Simulation summary

formula; method; remark; result
CH3NC(CH3)(O)NCH3 adsorbed on Ru(0001); RPBE//rev-vdW-DF2; the same calculation in rev-vdW-DF2 missed its lab check; formation energy relative to CH4(g), NH3(g), H2O(g) and H2(g) 6.08 eV
SiBr3 adsorbed on the Mo(110) surface; RPBE//rev-vdW-DF2; "the same calculation in rev-vdW-DF2 missed its lab check; some starts fell apart, so it may be short-lived"; ΔEf (vs. HBr(g), SiH4(g), H2(g)) -2.27 eV